First-principles data

Sn3Ge2Te6 (space group R-3m, no. 166), 119Sn Mössbauer effect by r²SCAN+rVV10 → mean isomer shift δ with respect to CaSnO3 or SnO2 2.97 mm/s
Sn3Se2S2 (space group C2/m, no. 12), 119Sn Mössbauer effect by r²SCAN+rVV10 → mean isomer shift δ with respect to CaSnO3 or SnO2 2.66 mm/s
Sn7Ni5 (space group I4mm, no. 107), 119Sn Mössbauer effect by DFT (r2SCAN) → mean isomer shift δ with respect to CaSnO3 or SnO2 1.98 mm/s
Sn3PtRh4La2 (space group P-4m2, no. 115), 119Sn Mössbauer effect by DFT (r2SCAN) → mean isomer shift δ with respect to CaSnO3 or SnO2 1.71 mm/s
SrLaNi2Sn4 (space group Amm2), 119Sn Mössbauer spectrum by DFT (r2SCAN) → mean isomer shift δ with respect to CaSnO3 or SnO2 1.86 mm/s
Sn3Sr7O2 (space group Cmmm, no. 65), 119Sn Mössbauer effect by DFT (r2SCAN) → mean isomer shift δ with respect to CaSnO3 or SnO2 1.90 mm/s
Sn3SrSe4 (space group Pm, no. 6), 119Sn Mössbauer effect by r²SCAN+rVV10 → mean isomer shift δ with respect to CaSnO3 or SnO2 3.28 mm/s
Sn3Sr2 (space group Immm, no. 71), 119Sn Mössbauer effect by DFT (r2SCAN) → mean isomer shift δ with respect to CaSnO3 or SnO2 2.25 mm/s
Sn4AgIr3Ca2 (space group P-4m2, no. 115), 119Sn Mössbauer effect by DFT (r2SCAN) → mean isomer shift δ with respect to CaSnO3 or SnO2 1.61 mm/s
SnPdRhLa (space group P-3m1, no. 164), 119Sn Mössbauer effect by DFT (r2SCAN) → mean isomer shift δ with respect to CaSnO3 or SnO2 1.65 mm/s
Sn11Ba3 (space group Immm, no. 71), 119Sn Mössbauer effect by DFT (r2SCAN) → mean isomer shift δ with respect to CaSnO3 or SnO2 2.62 mm/s
Sn4AlAg3Ba2 (space group P-4m2, no. 115), 119Sn Mössbauer effect by DFT (r2SCAN) → mean isomer shift δ with respect to CaSnO3 or SnO2 2.06 mm/s
Pt5Sn2 (space group P4/mmm), 119Sn Mössbauer spectrum by DFT (r2SCAN) → mean isomer shift δ with respect to CaSnO3 or SnO2 1.28 mm/s
Hf5Ti5Sn6 (space group Amm2), 119Sn Mössbauer spectrum by DFT (r2SCAN) → mean isomer shift δ with respect to CaSnO3 or SnO2 1.62 mm/s
ordered IrSn0.75Ge0.25 (space group Pm, no. 6), 119Sn Mössbauer effect by DFT (r2SCAN) → mean isomer shift δ with respect to CaSnO3 or SnO2 1.56 mm/s
Sn2Ga2Se5 (space group Pna2_1, no. 33), 119Sn Mössbauer effect by r²SCAN+rVV10 → mean isomer shift δ with respect to CaSnO3 or SnO2 3.43 mm/s
Ir2Sn3 (space group P63/mmc), 119Sn Mössbauer spectrum by DFT (r2SCAN) → mean isomer shift δ with respect to CaSnO3 or SnO2 1.67 mm/s
RhPdSn6 (space group C2/m), 119Sn Mössbauer spectrum by DFT (r2SCAN) → mean isomer shift δ with respect to CaSnO3 or SnO2 2.23 mm/s
Sn8Au2Pt (space group C2/m, no. 12), 119Sn Mössbauer effect by DFT (r2SCAN) → mean isomer shift δ with respect to CaSnO3 or SnO2 2.39 mm/s
Sn4Sc3Y2 (space group P2_1/c, no. 14), 119Sn Mössbauer effect by DFT (r2SCAN) → mean isomer shift δ with respect to CaSnO3 or SnO2 1.82 mm/s
Ba2CuZn3Sn4 (space group P-4m2), 119Sn Mössbauer spectrum by DFT (r2SCAN) → mean isomer shift δ with respect to CaSnO3 or SnO2 2.07 mm/s
Sn8PdSr2 (space group P4/mmm, no. 123), 119Sn Mössbauer effect by DFT (r2SCAN) → mean isomer shift δ with respect to CaSnO3 or SnO2 2.55 mm/s
Sn2Pd2Y (space group P4/nmm, no. 129), 119Sn Mössbauer effect by DFT (r2SCAN) → mean isomer shift δ with respect to CaSnO3 or SnO2 1.64 mm/s
Sn2Au2Sb (space group Cc, no. 9), 119Sn Mössbauer effect by r²SCAN+rVV10 → mean isomer shift δ with respect to CaSnO3 or SnO2 2.37 mm/s
SnO2 (space group Pnma, no. 62), 119Sn Mössbauer effect by DFT (r2SCAN) → mean isomer shift δ with respect to CaSnO3 or SnO2 0.16 mm/s
Y3PdSn3 (space group C2/m), 119Sn Mössbauer spectrum by DFT (r2SCAN) → mean isomer shift δ with respect to CaSnO3 or SnO2 1.80 mm/s
Sn3ZnBa3 (space group C2/m, no. 12), 119Sn Mössbauer effect by DFT (r2SCAN) → mean isomer shift δ with respect to CaSnO3 or SnO2 2.03 mm/s
Sn3AgPt4Ca2 (space group P-4m2, no. 115), 119Sn Mössbauer effect by DFT (r2SCAN) → mean isomer shift δ with respect to CaSnO3 or SnO2 1.66 mm/s
Sn3AlNb12 (space group Pmmm, no. 47), 119Sn Mössbauer effect by DFT (r2SCAN) → mean isomer shift δ with respect to CaSnO3 or SnO2 1.41 mm/s
Sn2Pd2La (space group P4/nmm, no. 129), 119Sn Mössbauer effect by DFT (r2SCAN) → mean isomer shift δ with respect to CaSnO3 or SnO2 1.74 mm/s
Sn4Cu4Hf3 (space group I-42m, no. 121), 119Sn Mössbauer effect by DFT (r2SCAN) → mean isomer shift δ with respect to CaSnO3 or SnO2 1.61 mm/s
Sn3SeS2 (space group Immm, no. 71), 119Sn Mössbauer effect by r²SCAN+rVV10 → mean isomer shift δ with respect to CaSnO3 or SnO2 3.76 mm/s